Crystal  Symmetry  Case  Theory  Remark  Result
Mg3Hf2ZrO9  Cmmm  -  r2SCAN  -  electron effective mass m* 0.35 m0
Cu2MnTiS2Se2  #42  -  PET-OMat-S+D3(BJ) (machine-learned potential)  not the ground state; without LO-TO splitting  highest phonon wavenumber at q = 0 (without LO–TO splitting) 403 cm^-1
Tl2CdZnF6  P4/mmm  at 4 GPa  r2SCAN  -  lattice constant a 4.232 Å; lattice parameter c 8.324 Å; calculated density 7.804 g/cm3; average nearest-neighbor distance ⟨dNN⟩ 2.215 Å; shortest F nearest-neighbour distance 1.924 Å; d_max from F to its first coordination shell 2.116 Å
ordered W0.5Mo0.5Pt  #123  -  PBEsol  -  heat of formation -0.26 eV/atom
SnPbZn2SeTe3  #6  -  LDA  -  bulk modulus B0 42 GPa
α-titanium  -  +1% axial strain along [11-20] at fixed cross-section  MACE-MPA-0 (machine-learned potential)  -  lowest zone-centre optic mode frequency (negative when imaginary) 108.7 cm^-1
Y2TeSe  R3m  +1.5% uniaxial strain along [11-20], other dimensions held  PET-OMat-S (machine-learned potential)  -  energy relative to the unstrained structure 1.851 meV/atom; uniaxial normal stress (compression negative) 1.458 GPa
InGa3TlSb5  #160  -  r²SCAN+rVV10+SOC  -  cell volume per atom 31.2 A^3/atom
Sn2HfGeN4  Cm  -  PBEsol  -  directional harmonic mean hole mass ⟨1/mh*⟩⁻¹ 0.517 m0; modulus of rigidity (Hill average) 49.65 GPa; Young's modulus (Voigt–Reuss–Hill average) 126.6 GPa; Poisson's ratio (Hill) 0.275; longitudinal sound velocity vl (polycrystalline) 4.636 km s⁻¹
iridium pernitride  #14  -  HSE06  -  lattice constant a 4.801 Å; b 4.872 Å; lattice parameter c 4.842 Å; calculated density 13.58 g/cm3; average nearest-neighbor distance ⟨dNN⟩ 1.619 Å; lattice parameter β (conventional cell) 108.0 deg
HfPtGa  #187  -  PBEsol  -  ΘD (elastic) 293.2 K
TaRu2Cu  #119  -  r2SCAN  -  cell volume per atom 14.1 A^3/atom
BaAgSn3  #107  -  TM  -  cell volume per atom 27.9 A^3/atom
ordered Hf0.5Zr0.5RuSb  #115  under uniaxial strain of +1.2% in the [110] direction  MACE-MPA-0 (machine-learned potential)  -  cell volume per atom 21.2 A^3/atom
ordered BaAgBiSe2.5S0.5  #6  -  MS2  doubtful: it includes the strain energy of another functional's geometry  heat of formation -0.93 eV/atom
ordered Ba1.5Sr0.5Ag2Se3  #8  biaxially strained by -1.5% in the (100) plane  r2SCAN  -  lowest zone-centre optic mode frequency (negative when imaginary) 38.10 cm^-1